GeOF2 (Pnnm, No. 58)
functional: r2SCAN+rVV10
volume: 10.7 Å³/atom